First-principles data

the elementary step AlH(CH$_3$)* → Al(CH$_3$)* + H* at the Al/Ru-terminated (110) surface of RuAl was studied in r2SCAN+rVV10//rev-vdW-DF2 (remark: this method puts whole depositions too far uphill; the slab's lower magnetic state isn't used), where its reaction energy for separately adsorbed reactants and products equals 0.07 eV.
CH$_3$CCHC(CH$_2$)O* → CH$_2$CCHC(CH$_2$)O* + H* on Al/Cu-terminated η2-CuAl(001) (axes b < c < a) was studied in rev-vdW-DF2 (remark: not checked against measurements), where its reaction energy for separately adsorbed reactants and products equals 0.37 eV.
Within rev-vdW-DF2//r2SCAN+rVV10, the etch step H(g) → H (on the site's own Si), with the surface's Si-Si (the named bond) parted (the first reaction of H• near the Si-Si back bond of (*Si)2SiCl2; once the site has reacted with 1 Cl2) on Si(111) covered by 1 ML Cl (one per top Si atom) (lateral cell area of 1.15 nm²) (remark: not checked against measurements; an adsorbed atom starts beneath the surface; includes the strain of a crowded layer) is found to have a ΔE$_{rxn}$ (separated reactants → product) of -2.34 eV.
Within r2SCAN+rVV10//rev-vdW-DF2, the reaction Al(CH3)* → Al* + CH3* on Al/Ni-terminated NiAl(110) precovered with 5.3 Al(CH3) per nm² (simulation cell of 0.94 nm² in the surface plane) (remark: this method puts whole depositions too far uphill) is found to have a reaction energy for separately adsorbed reactants and products of 1.60 eV.
the reaction HfCp(NH)* + H* → Hf(NH)* + CpH* on Hf/N-terminated HfN(100) was studied in r2SCAN+rVV10//rev-vdW-DF2 (remark: this method puts whole depositions too far uphill), where its reaction energy for separately adsorbed reactants and products equals 1.72 eV.
The reaction B-N + HBr → B-Br + H-N of one molecule with one B-N bond in amorphous SiBCN with 8% H (modelled as Si28B24N54C8H10) (lowest found in a search over such bonds) was studied in r2SCAN on r2SCAN+rVV10 geometries (remark: the same calculation in r2SCAN+rVV10 missed its lab check on reaction energies; the glass is a bond-switching model; this glass's gap and easiest reactions may be those of defects; the attacked bond doesn't fully break), where its reaction energy ΔE referenced to the isolated molecule and the bare glass, negative if favorable equals -1.54 eV.
Within rev-vdW-DF2, the reaction CH3F* → CH3* + F* on Si/Ti-terminated C54-TiSi2(131) (axes a < b < c) (remark: not checked against measurements) is found to have a reaction energy for separately adsorbed reactants and products of -2.17 eV.
The reaction Ta-O + CH3OH → Ta-OCH3 + H-O of one molecule with one Ta-O bond in glassy Ta$_2$O$_5$ (lowest value found among bonds of this type) was studied in rev-vdW-DF2 on r2SCAN+rVV10 geometries (remark: the same calculation in r2SCAN+rVV10 missed its lab check on reaction energies; a learned potential made the glass; the search is unsure in glasses with a metal; the attacked bond doesn't fully break), where its reaction energy ΔE referenced to the isolated molecule and the bare glass, negative if favorable equals -0.39 eV.
The reaction Si-O + HBr → Si-Br + H-O of one molecule with one Si-O bond in organosilicate glass (SiCOH) with one methyl group to three Si (modelled as Si30C10O55H30) (at one 1.62 Å bond picked as typical, with the attacked Si bonded to 4 O, and the leaving O to 2 Si at an angle of 137° to the bond) was studied in PBE0-D3(BJ) on r2SCAN+rVV10 geometries (remark: the same calculation in r2SCAN+rVV10 missed its lab check on reaction energies; the glass is a bond-switching model; the attacked bond doesn't fully break), where its reaction energy ΔE referenced to the isolated molecule and the bare glass, negative if favorable equals 1.18 eV.
Within rev-vdW-DF2//r2SCAN+rVV10, the etch step (*C)2(*CH)CH + Cl(g) → (*C)2(*CH)C• + HCl(g) (Cl• taking H) on diamond(100)-(2×1), with one H on each dimer atom (1.01 nm² cell) (remark: not checked against measurements; without the halogen atom's spin-orbit coupling) is found to have a reaction energy at infinite separation of both reactants and products of 0.04 eV.
The reaction H* + H* → H2(g) (recombinative desorption) at two top atoms that face each other across a trough (Al-H and Sb-H) on otherwise clean AlSb(110) surface (1.61 nm² slab cell) was studied in HSE06-D3(BJ)//r2SCAN+rVV10 (remark: not checked against measurements), where its net reaction energy to the desorbed, separated products equals -0.24 eV, its ΔE$_{rxn}$ (adsorbed products, before desorption) equals -0.37 eV and its E$_{des}$ of the gaseous product equals 0.13 eV.
CH$_3$C(CH)CH$_3$(ads) → CH$_3$C(C)CH$_3$(ads) + H(ads) on Al-terminated D023-ZrAl$_3$(110) was studied in rev-vdW-DF2 (remark: not checked against measurements), where its reaction energy for separately adsorbed reactants and products equals 0.29 eV.
Within PBE0-D3(BJ) on r2SCAN+rVV10 geometries, the reaction Si-O + HBr → Si-Br + H-O of one molecule with one Si-O bond in amorphous Hf2Si2O5N2 (at one 1.67 Å bond picked as typical, with the attacked Si bonded to 2 O and 2 N, and the leaving O to 2 Si at an angle of 129° to the bond) (remark: the same calculation in r2SCAN+rVV10 missed its lab check on reaction energies; a learned potential made the glass; other bonds change too; the search is unsure in glasses with a metal) is found to have a reaction energy ΔE referenced to the isolated molecule and the bare glass, negative if favorable of 1.07 eV.
Within r2SCAN+rVV10//rev-vdW-DF2, the reaction CH2CHCHCH2* → CH2CHCCH2* + H* on Rh(211) precovered with 5.6 O per nm² (1.07 nm² cell) (remark: not checked against measurements; the layer rearranges into a higher form than its reference, and a lower one may exist; the search may have missed a lower arrangement of the layer; the slab's lower magnetic state isn't used) is found to have a reaction energy for separately adsorbed reactants and products of 0.54 eV.
HCOOH(ads) → CHOH(ads) + O(ads) on Me-amd-precovered (2.5 nm⁻²) Ir(111) (1.61 nm² cell, Me-amd: N,N'-dimethylacetamidinate) was studied in rev-vdW-DF2 (remark: not checked against measurements), where its reaction energy for separately adsorbed reactants and products equals 0.41 eV.
the reaction SiH4* → SiH3* + H* on Si-terminated MnP-type RhSi(011) (axes b < a < c) precovered with 4.4 CH2CHCH2 per nm² (1.58 nm² cell) was studied in rev-vdW-DF2 (remark: not checked against measurements), where its reaction energy for separately adsorbed reactants and products equals -0.94 eV.
Within rev-vdW-DF2//r2SCAN+rVV10, the etch step (*As)(*Br)InBr2 → the surface without it + InBr3(g) (InBr3 leaving; once the site has reacted with 3 Br2) on clean InAs(110) (lateral cell area of 1.57 nm²) (remark: not checked against measurements) is found to have a ΔE$_r$ for forming the separated products of 1.20 eV.
The reaction Si-N + HCl → Si-Cl + H-N of one molecule with one Si-N bond in hydrogenated amorphous silicon carbonitride (SiCN:H) with 21% H (modelled as Si46N32C26H28) (at one 1.71 Å bond picked for a low transition state and as typical, with the attacked Si bonded to 1 H and 3 N, and the leaving N to 1 H and 2 Si at angles of 92° and 131° to the bond) was studied in rev-vdW-DF2 on r2SCAN+rVV10 geometries (remark: the same calculation in r2SCAN+rVV10 missed its lab check on reaction energies; the glass is a bond-switching model; this glass's gap and easiest reactions may be those of defects; the attacked bond doesn't fully break), where its reaction energy ΔE referenced to the isolated molecule and the bare glass, negative if favorable equals -1.15 eV.
the surface reaction MoI$_4$(ads) + SiH$_3$(ads) → MoI$_3$(ads) + SiH$_3$I(ads) on Si-terminated Mo$_5$Si$_3$(110) was studied in optB88-vdW//rev-vdW-DF2 (remark: this method puts whole depositions too far uphill), where its reaction energy for separately adsorbed reactants and products equals -0.94 eV.
SiH$_3$Cl* ⟶ SiH$_2$Cl* + H* on a 5.1 nm⁻² F-precovered, Si-terminated IrSi(011) surface (b < a < c) (simulation cell of 1.57 nm² in the surface plane) was studied in rev-vdW-DF2 (remark: not checked against measurements; it may split as it lands), where its reaction energy for separately adsorbed reactants and products equals -1.25 eV.
The reaction Si-O + HBr → Si-Br + H-O of one molecule with one Si-O bond in SiOₓ (amorphous, x = 1.75, cell formula Si$_{40}$O$_{70}$) (one reaction site chosen for its low-lying saddle point, scissile bond 1.63 Å, target Si with a first shell of 3 O and 1 Si, leaving O shared by 2 Si at an angle of 129°) was studied in r2SCAN on r2SCAN+rVV10 geometries (remark: the same calculation in r2SCAN+rVV10 missed its lab check on reaction energies; the glass is a bond-switching model), where its reaction energy ΔE referenced to the isolated molecule and the bare glass, negative if favorable equals 0.40 eV.
Within rev-vdW-DF2 on r2SCAN+rVV10 geometries, the reaction Ca-O + NH3 → Ca-NH2 + H-O of one molecule with one Ca-O bond in glassy CaMgSi$_2$O$_6$ (one representative 2.44 Å Ca–O bond, attacked Ca bonded to 5 O, leaving O bonded to 1 Si, 1 Mg and 2 Ca at 90°, 95° and 123° to the bond) (remark: the same calculation in r2SCAN+rVV10 missed its lab check on reaction energies; a learned potential made the glass; other bonds change too; the search is unsure in glasses with a metal) is found to have a reaction energy ΔE referenced to the isolated molecule and the bare glass, negative if favorable of 1.66 eV.
Within r2SCAN+rVV10//rev-vdW-DF2, the elementary step SiH$_3$Cl(ads) → SiH$_3$(ads) + Cl(ads) on CH$_2$CHCH$_2$-precovered (2.9 nm⁻²) δ-Ni$_2$Si(100) with Ni termination, indexed in the b < a < c setting (simulation cell of 1.05 nm² in the surface plane) (remark: not checked against measurements; the layer rearranges into a higher form than its reference, and a lower one may exist) is found to have a reaction energy for separately adsorbed reactants and products of -0.50 eV.
the reaction Al(CH3CH(CH2)CH3)* + H* → Al* + CH3CH(CH3)CH3* on Al-terminated Ni2Al3(10-11) was studied in optB88-vdW//rev-vdW-DF2 (remark: this method puts whole depositions too far uphill), where its reaction energy for separately adsorbed reactants and products equals 0.19 eV.